1. La2Y3Pd2 [C2/m], (20-1) surface, ending in La over La: r2SCAN meta-GGA WF 2.8 eV
2. zinc-blende GaAs, (V(As)–Zn(Ga)) defect complex: HSE06 hybrid DFT (remark: the host may rearrange around Zn_Ga–v_As(-2)) total spin moment for q = -2 0 Bohr magnetons
3. triclinic CaZrGeO5 [No. 2], N(O), 2i site at (0.31, 0.89, 0.63): r²SCAN with HSE06 band edges (remark: further charges may be stable) zero-phonon line (ZPL) for electron capture at q = 0 3.35 eV, E_rel (e⁻ capture at q = 0) 1.52 eV, mean energy of the phonons coupled to electron capture by a center of charge 0 52 meV, lower limit on the Huang–Rhys factor for electron capture by a center of charge 0 29.4, classical barrier height Eb for radiationless electron capture at defect charge 0 0.55 eV, photoluminescence peak energy for radiative recombination of a conduction-band electron with the defect in charge state 0 1.83 eV
4. orthorhombic Y2TeSe2 [No. 71], N(Se): r²SCAN+rVV10 with HSE06 band edges (remark: further charges may be stable) emission FWHM at 300 K for electron capture in charge state 0 0.34 eV
5. orthorhombic La2Ni2Zn [No. 71], (101) slab, La-terminated, with 2 Ni beneath: r2SCAN meta-GGA WF 2.2 eV
6. monoclinic InGaZnO4 [No. 10], (Li(Zn)–Li(Zn)) defect complex, chemically ordered alloy: r2SCAN meta-GGA transition level ε(2-/-) measured from the VBM 0.37 eV
7. monoclinic Sr2Hf3O8 [No. 12], La(Sr), defect formation energy minimized over growth conditions: r²SCAN with HSE06 band edges (remark: further charges may be stable) formation energy with the Fermi level at midgap -1.74 eV
8. hexagonal Ce3BeCrS7 [No. 173], (10-11) slab, S-terminated, with Be, a half layer of S, S and Ce beneath, from the bulk band edges: r2SCAN meta-GGA E_vac − E_VBM 4.6 eV
9. monoclinic Y2WO6, (100) slab, terminated by a half layer of YO2, with O beneath, from the bulk band edges: HSE06 hybrid DFT E_vac − E_CBM 2.6 eV
10. MgCuP [Pnma], (100) surface, ending in Mg over Cu, from the bulk band edges: r2SCAN meta-GGA E_vac − E_VBM 2.7 eV
11. cubic ThRhSb [No. 216], (100) slab, terminated by a half layer of Rh, with ThSb beneath: r²SCAN+rVV10 occupied surface-state level above the bulk VBM 0.42 eV, E_CBM − ESS (lowest unoccupied surface state) 0.30 eV, scalar surface stress ½ Tr f (positive if tensile) 0.5 N/m
12. tetragonal ZnP4 [No. 92], N(P), 8b site (0.01, 0.9, 0.13), under growth conditions most favorable to the defect: r²SCAN with HSE06 band edges (remark: further charges may be stable) E_f(q = 0, EF = E_VBM) 1.31 eV, E_f(q = -2, EF = E_VBM) 4.41 eV